First-principles data

Q: What does r2SCAN-L give for TiCoIr [Imma, no. 74]?
A: The DOS within ~0.4 eV of E_F is 1.386 states/eV per atom.

Q: What does r2SCAN give for the Va_Mn (q = 0) defect in Hf₂Mn₃Ge [R3̄m, no. 166] (cell size N_atoms = 24)?
A: The DOS within ~0.4 eV of E_F is 0.848 states/eV per atom, the spin polarization P close to the Fermi level is -34.73 %, the total spin moment per cell is 26.32 μ_B and the maximum local spin moment is 3.364 μ_B.

Task: estimate the r2SCAN result for Sn substituting for In (site 1 of 3) in Y2PdIn8 [P4/mmm] (1 in 24).
Answer: DOS within ~0.4 eV of E_F 0.344 states/eV per atom

Q: What does r2SCAN+SOC give for the Va_Gd (q = 0) defect in GdRu₃B₂ [P6/mmm, no. 191] (cell size N_atoms = 36)?
A: The DOS within ~0.4 eV of E_F is 0.670 states/eV per atom, the total spin moment per cell is 28.66 μ_B, the maximum local spin moment is 6.848 μ_B and the highest atom-resolved orbital moment m_L in absolute value is 0.033 μ_B.

Q: What does SCAN+rVV10 give for the Va_Au (q = 0) defect in NiAu₃As₈ [R3̄, no. 148] (cell size N_atoms = 24)?
A: The DOS within ~0.4 eV of E_F is 0.376 states/eV per atom.

Q: What does vdW-DF-C09 give for Sb substituting for Mo (site 2 of 2) in TaMo2ReSe8 [Pmm2] (1 in 4)?
A: The DOS within ~0.4 eV of E_F is 0.365 states/eV per atom, the total spin moment per cell is 0.001 μ_B and the maximum local spin moment is 0.001 μ_B.

Task: estimate the PBEsol result for the Laᵢ (q = 0) defect in La₂PdAs₂ [P6₃/mmc, no. 194] (cell size N_atoms = 30).
Answer: DOS within ~0.4 eV of E_F 0.330 states/eV per atom

Task: estimate the HSE12s result for the Pd_Ag defect in Ba₅Ag₂Sn [Fmmm, no. 69] (1/8 substitution).
Answer: DOS within ~0.4 eV of E_F 0.790 states/eV per atom